Simulation summary

A Ga atom (with a share of the trapped electrons; neighbours O at 1.88, 1.88 and 1.93 Å; nearest metal In at 2.64 Å; 2.56 Å from the defect) at interstitial H (charge -1; as a hydroxyl; nearest metals Zn at 2.4 Å, Zn at 2.4 Å, In at 2.5 Å, Ga at 2.6 Å and In at 2.6 Å) in melt-quenched amorphous InGaZnO<sub>4</sub> (quench rate 270 K/ps) was studied in HSE06 on r2SCAN geometries (remark: such values missed their lab check; a learned potential made the glass; metals trap two of the electrons, and in HSE06 such forms are almost never as stable as charge +1; the sign means little, as η is near 1), where its ⁷¹Ga C_Q equals 9.0 MHz and its electric field gradient asymmetry parameter equals 0.76. Within optB88-vdW//r2SCAN+rVV10, tris(cyclopentadienyl)lanthanum adsorbed on non-crystalline SiO<sub>2</sub> with 4.1 surface OH groups per square nanometer (1.45 nm² periodic slab model) (remark: not checked against measurements; one patch of a glass that a learned potential made; the slab has a lower form) is found to have a ΔE<sub>ads</sub> for the molecularly adsorbed state (negative = stable) of -1.75 eV.